Calculated properties

According to r2SCAN+rVV10, a (100)-oriented HfTeSe$_4$ surface (P2/m, no. 10) has an ionisation energy of 5.76 eV. According to r2SCAN, a (110)-oriented KMgBO$_3$ surface (P2$_1$3, no. 198) has an ionisation energy of 4.36 eV. At the r2SCAN+rVV10 level, a (001)-oriented KSbS$_2$ surface (C2/c, no. 15) shows an ionisation energy of 4.86 eV. According to r2SCAN, the (20-1) surface of K2Sb4O11 (C2/m) has an ionisation energy of 6.40 eV. According to r2SCAN, a (100)-oriented RbZnPO$_4$ surface (P2$_1$, no. 4) has an ionisation energy of 5.48 eV. At the r2SCAN level, a (001)-oriented Ge$_2$Te$_3$ surface (C2/m, no. 12) shows an ionisation energy of 5.56 eV. Measurements on Nb2O5 (phase not stated) find an ionisation energy of 7.79 eV. According to r2SCAN, a (311)-oriented R-Nb$_2$O$_5$ surface has an ionisation energy of 8.87 eV. At the r2SCAN+U level, the (0001) surface of ilmenite-type CuVO3 (R-3) shows an ionisation energy of 5.26 eV. At the r2SCAN level, a (010)-oriented ScInN$_2$ surface (Pmc2$_1$, no. 26) shows an ionisation energy of 5.31 eV. At the r2SCAN+rVV10 level, a (010)-oriented CuAlTeSe surface (Cc, no. 9) shows an ionisation energy of 5.37 eV. At the r2SCAN level, a (111)-oriented Sr$_2$LaSbO$_6$ surface (P2$_1$/c, no. 14) shows an ionisation energy of 5.52 eV. At the r2SCAN level, a (0001)-oriented InGeTe$_3$ surface (R$\bar{3}$, no. 148) shows an ionisation energy of 5.56 eV. According to r2SCAN, a (100) slab of dmitryivanovite (CaAl$_2$O$_4$) has an ionisation energy of 5.02 eV. According to r2SCAN, a (100)-oriented CuHg$_2$BS$_4$ surface (I$\bar{4}$, no. 82) has an ionisation energy of 5.09 eV. At the r2SCAN level, the (2-11) surface of Gd3CuO6 (P-1) shows an ionisation energy of 5.83 eV. At the r2SCAN+U level, a (121)-oriented chrysoberyl-type BeCr$_2$O$_4$ surface shows an ionisation energy of 5.63 eV. According to r2SCAN, a (102)-oriented CdBeSe$_2$ surface (I$\bar{4}$2d, no. 122) has an ionisation energy of 6.12 eV. At the r2SCAN level, a (111)-oriented PtIn$_6$Ga$_2$O$_8$ surface (Fm$\bar{3}$m, no. 225) shows an ionisation energy of 5.42 eV. According to r2SCAN+U, a (110)-oriented CaNdCoO$_4$ surface (I4mm, no. 107) (treated as non-magnetic) (remark: 4f levels left out) has an ionisation energy of 5.63 eV. At the r2SCAN level, the (102) surface of CdBeTe2 (I-42d) shows an ionisation energy of 5.55 eV. At the r2SCAN level, a (001)-oriented CuGa$_3$P$_2$Se$_2$ surface (P$\bar{4}$m2, no. 115) shows an ionisation energy of 5.92 eV. At the r2SCAN level, the (10-1) surface of Fe2TiO5 (C2/c) shows an ionisation energy of 6.58 eV. At the r2SCAN level, the (11-20) surface of Bi6SeO12 (R-3) shows an ionisation energy of 4.95 eV. According to r2SCAN+rVV10, a (01$\bar{1}$)-oriented YWN$_2$ surface (P$\bar{1}$, no. 2) has an ionisation energy of 2.33 eV.